c-[C(CHCH$_2$)CHCHCHCHCH]* + O* → c-[C(CHCH)CHCHCHCHCH]* + OH* on Mo(111) was studied in rev-vdW-DF2 (remark: this method missed its lab check), where its E$_a$ relative to separately adsorbed reactants equals 1.04 eV.
Within rev-vdW-DF2, the reaction Ru(C6H6)(chd)* + O* → Ru(chd)* + cyclo[CH(O)CHCHCHCHCH]* on Ru(0001) (chd: 1,3-cyclohexadiene) (remark: this method missed its lab check; the path may rise further; only an estimate, as no saddle converged) is found to have an E$_a$ relative to separately adsorbed reactants of 1.23 eV.